| crystal | system | method | remark | voltage on the top electrode that equalizes the depths of the two ferroelectric wells, to first order [V] |
|---|---|---|---|---|
| zero-bias MIM junction of FE Hf0.5Zr0.5O2(001) (Pca2_1) with Mo(110) on both sides | 8 cation planes thick, ordered alloy, bcc Mo strained to fit the film, abrupt single-domain model, polarization counted from cubic fluorite, with Mo in place of all the outermost cations and 1 O added for each outermost cation at its top interface | r²SCAN+rVV10 | not checked against measurements | 1.09 |